First-principles data

compound, system, theory, remark, result
gaseous Mo(NtBu)Cl2, name: (tert-butylimido)dichloromolybdenum, r²SCAN-D4//ωB97X-D3(BJ), not checked against measurements, ionisation energy (vertical) 7.90 eV; ionization energy (adiabatic) 7.63 eV; vertical electron affinity EA_v 1.27 eV
gaseous RhCp(NMe3), name: (cyclopentadienyl)(trimethylamine)rhodium, ωB97M-V//ωB97X-D3(BJ), not checked against measurements, ionisation energy (vertical) 5.77 eV; ionization energy (adiabatic) 5.50 eV
gaseous ZnEt(OSiH3), name: ethyl(siloxo)zinc, B2GP-PLYP-D3(BJ)//ωB97X-D3(BJ), not checked against measurements, ionisation energy (vertical) 10.20 eV; ionization energy (adiabatic) 9.45 eV; adiabatic EA 0.08 eV; VDE (anion) 1.10 eV
gaseous SH(NEtMe), name: (ethylmethylamido)hydridosulfur, ωB97M-V//ωB97X-D3(BJ), not checked against measurements, ionisation energy (vertical) 8.99 eV; ionization energy (adiabatic) 7.67 eV; AEA to a weakly bound anionic complex of fragments 0.16 eV
gaseous SiMe2Br2, name: dibromodimethylsilane, B2GP-PLYP-D3(BJ)//ωB97X-D3(BJ), not checked against measurements, ionisation energy (vertical) 10.25 eV; ionization energy (adiabatic) 9.70 eV; adiabatic EA 0.25 eV; VDE (anion) 2.21 eV
gaseous MoI4, name: molybdenum tetraiodide, r²SCAN-D4//ωB97X-D3(BJ), not checked against measurements, ionisation energy (vertical) 7.66 eV; ionization energy (adiabatic) 7.78 eV; adiabatic EA 2.80 eV
gaseous SnMeEt, name: ethyl(methyl)tin, CCSD(T)//ωB97X-D3(BJ), not checked against measurements, ionisation energy (vertical) 7.94 eV; ionization energy (adiabatic) 7.61 eV; vertical electron affinity EA_v 0.71 eV; adiabatic EA 0.81 eV; VDE (anion) 0.84 eV
gaseous SnH2(NMe3), name: dihydrido(trimethylamine)tin, PBE0-D3(BJ)//ωB97X-D3(BJ), not checked against measurements, ionisation energy (vertical) 7.37 eV; ionization energy (adiabatic) 6.92 eV; AEA to a weakly bound anionic complex of fragments 0.38 eV; negative-ion vertical detachment energy (ion made up of loosely held fragments) 1.37 eV
gaseous BiBr, name: bismuth monobromide, B2GP-PLYP-D3(BJ)//ωB97X-D3(BJ), not checked against measurements, ionisation energy (vertical) 7.99 eV; ionization energy (adiabatic) 7.99 eV; vertical electron affinity EA_v 1.46 eV; adiabatic EA 1.68 eV; VDE (anion) 1.67 eV
gaseous ScCl2, name: scandium dichloride, CCSD(T)//ωB97X-D3(BJ), not checked against measurements, ionisation energy (vertical) 7.52 eV; ionization energy (adiabatic) 6.92 eV
gaseous Cu(acac)(SMe2), name: (acetylacetonato)(dimethyl sulfide)copper, PBE0-D3(BJ)//ωB97X-D3(BJ), not checked against measurements; the double hybrid and the other functionals disagree, ionisation energy (vertical) 7.01 eV; ionization energy (adiabatic) 6.50 eV
gaseous SeF2, name: selenium difluoride, B2GP-PLYP-D3(BJ)//ωB97X-D3(BJ), not checked against measurements, ionisation energy (vertical) 9.96 eV; ionization energy (adiabatic) 9.81 eV; vertical electron affinity EA_v 0.18 eV; VDE (anion) 3.22 eV
gaseous Ti(SiCl3)Cl3, name: trichloro(trichlorosilyl)titanium, B2GP-PLYP-D3(BJ)//ωB97X-D3(BJ), not checked against measurements, ionisation energy (vertical) 9.77 eV; adiabatic ionization potential with rearrangement of the cation 7.76 eV; vertical electron affinity EA_v 2.38 eV; adiabatic EA 3.02 eV; VDE (anion) 3.42 eV
gaseous MoHF5, name: pentafluorohydridomolybdenum, ωB97M-V//ωB97X-D3(BJ), not checked against measurements, ionisation energy (vertical) 12.99 eV; adiabatic ionization potential with rearrangement of the cation 7.88 eV; vertical electron affinity EA_v 3.06 eV; adiabatic EA 3.83 eV; VDE (anion) 4.50 eV
gaseous GaH3(NMe3), name: trihydrido(trimethylamine)gallium, B2GP-PLYP-D3(BJ)//ωB97X-D3(BJ), not checked against measurements, ionisation energy (vertical) 9.71 eV; ionization energy (adiabatic) 8.62 eV
gaseous Ru(CO)3, name: tricarbonylruthenium, ωB97M-V//ωB97X-D3(BJ), not checked against measurements, ionisation energy (vertical) 7.92 eV; vertical electron affinity EA_v 1.33 eV; adiabatic EA 1.58 eV; VDE (anion) 1.97 eV
gaseous ZrF3(NMe2), name: (dimethylamido)trifluorozirconium, r²SCAN-D4//ωB97X-D3(BJ), not checked against measurements, ionisation energy (vertical) 8.87 eV; ionization energy (adiabatic) 8.27 eV; adiabatic EA 0.25 eV; VDE (anion) 1.46 eV
gaseous InMeF(dmp), name: (3-dimethylaminopropyl)fluoro(methyl)indium, B2GP-PLYP-D3(BJ)//ωB97X-D3(BJ), not checked against measurements, ionisation energy (vertical) 8.68 eV; ionization energy (adiabatic) 7.65 eV
gaseous PbOF, name: fluorooxolead, ωB97M-V//ωB97X-D3(BJ), not checked against measurements, ionisation energy (vertical) 10.58 eV; adiabatic EA 2.74 eV; VDE (anion) 3.12 eV
gaseous PH(NHMe)2, name: bis(methylamino)phosphine, r²SCAN-D4//ωB97X-D3(BJ), not checked against measurements, ionisation energy (vertical) 8.19 eV; ionization energy (adiabatic) 7.38 eV
gaseous RuF2(NH2), name: amidodifluororuthenium, ωB97M-V//ωB97X-D3(BJ), not checked against measurements; a ground state's spin is unsure, ionisation energy (vertical) 9.21 eV; ionization energy (adiabatic) 8.95 eV; vertical electron affinity EA_v 1.33 eV; adiabatic EA 2.01 eV
gaseous Ta(OEt)5, name: pentaethoxotantalum, PBE0-D3(BJ)//ωB97X-D3(BJ), not checked against measurements, ionisation energy (vertical) 8.99 eV; ionization energy (adiabatic) 7.86 eV
gaseous C(OH), name: hydroxocarbon, B2GP-PLYP-D3(BJ)//ωB97X-D3(BJ), not checked against measurements, ionisation energy (vertical) 8.61 eV; ionization energy (adiabatic) 8.02 eV
gaseous GeH2(iBu), name: dihydrido(isobutyl)germanium, PBE0-D3(BJ)//ωB97X-D3(BJ), not checked against measurements, ionisation energy (vertical) 7.83 eV; ionization energy (adiabatic) 6.86 eV; vertical electron affinity EA_v 0.74 eV; adiabatic EA 1.42 eV; VDE (anion) 1.94 eV
gaseous Si3Cl8, name: octachlorotrisilane, r²SCAN-D4//ωB97X-D3(BJ), this method's mean absolute error is over its lab check's limit, ionisation energy (vertical) 9.43 eV; adiabatic EA 1.75 eV
gaseous TiCl(NH3), name: amminechlorotitanium, PBE0-D3(BJ)//ωB97X-D3(BJ), not checked against measurements; a ground state's spin is unsure, ionisation energy (vertical) 6.18 eV; ionization energy (adiabatic) 5.88 eV; vertical electron affinity EA_v 0.58 eV; adiabatic EA 0.64 eV
gaseous BF3(OMe2), name: (dimethyl ether)trifluoroboron, B2GP-PLYP-D3(BJ)//ωB97X-D3(BJ), not checked against measurements, ionisation energy (vertical) 12.29 eV; adiabatic ionisation potential (AIP) for forming the cation as weakly bound fragments 10.24 eV; AEA to a weakly bound anionic complex of fragments 0.97 eV; negative-ion vertical detachment energy (ion made up of loosely held fragments) 5.51 eV
gaseous GeMe4, name: tetramethylgermane, PBE0-D3(BJ)//ωB97X-D3(BJ), not checked against measurements, ionisation energy (vertical) 9.83 eV; ionization energy (adiabatic) 8.87 eV
gaseous SnH2F, name: fluorodihydridotin, B2GP-PLYP-D3(BJ)//ωB97X-D3(BJ), not checked against measurements, ionisation energy (vertical) 9.05 eV; ionization energy (adiabatic) 8.04 eV; vertical electron affinity EA_v 1.73 eV; adiabatic EA 2.33 eV; VDE (anion) 2.78 eV
gaseous BHEt, name: ethylhydridoboron, B2GP-PLYP-D3(BJ)//ωB97X-D3(BJ), not checked against measurements, ionisation energy (vertical) 7.85 eV
gaseous TiCl3(OiPr), name: trichloro(isopropoxo)titanium, r²SCAN-D4//ωB97X-D3(BJ), not checked against measurements, ionisation energy (vertical) 10.24 eV; vertical electron affinity EA_v 1.08 eV; adiabatic EA 1.75 eV; VDE (anion) 2.21 eV
gaseous LuF2, name: lutetium difluoride, PBE0-D3(BJ)//ωB97X-D3(BJ), not checked against measurements, ionisation energy (vertical) 7.15 eV; ionization energy (adiabatic) 7.04 eV; vertical electron affinity EA_v 1.29 eV; adiabatic EA 1.32 eV; VDE (anion) 1.39 eV